Calculated properties

Within DFT (LDA), hieratite (K₂SiF₆) (-1.5% uniaxial strain along [111]) is found to have a ΔE vs. the undeformed cell of 0.594 meV/atom and a uniaxial tensile stress (negative in compression) of -0.577 GPa.
monoclinic ZnCd₂MgTe₄ (Cm) (-2% biaxial strain in the (001) plane) was studied in DFT-PBE, where its ΔE vs. the undeformed cell equals 4.742 meV/atom and its average in-plane stress (tensile positive) equals -1.073 GPa.